First-principles data

Task: estimate the DFT (r2SCAN) result for In$_{8}$IrCa$_{2}$ [P4/mmm].
Answer: imaginary dielectric function ε$_{2}$ (interband only) at 0.5 eV 78, imaginary dielectric function ε$_{2}$ (interband only) at 0.75 eV 72, imaginary dielectric function ε$_{2}$ (interband only) at 1 eV 62, imaginary dielectric function ε$_{2}$ (interband only) at 1.25 eV 45, imaginary dielectric function ε$_{2}$ (interband only) at 1.5 eV 39 and imaginary dielectric function ε$_{2}$ (interband only) at 2 eV 24